First-principles data

a 3-atom Au cluster on α-cristobalite SiO2(101) with 4.9 single silanols per nm² (lowest form found, unreacted with the surface) was studied in GGA-PBEsol (remark: the same calculation in r2SCAN+rVV10 missed its lab check), where its binding energy per atom against isolated adatoms (positive if bound) equals 1.34 eV, its energy per atom relative to the bulk metal equals 1.94 eV and its binding energy per atom against free atoms (positive if bound) equals 1.79 eV. Interstitial Cu in zinc-blende InP (F-43m) (charge +1, no free-carrier scattering) was studied in HSE06 (partly with r2SCAN force constants) + T-matrix and Boltzmann transport (remark: the same calculation in r2SCAN missed its lab check on dopants that give free carriers; the defect's scattering is probably a little low; rough, as it relaxed to another structure than r2SCAN's; that move may be an artifact of one k-point), where its threshold defect concentration (lowering the lattice thermal conductivity at 300 K by 10%) equals 1.2e+18 cm⁻³ and its threshold defect concentration (lowering the lattice thermal conductivity at 300 K by 50%) equals 3.8e+19 cm⁻³.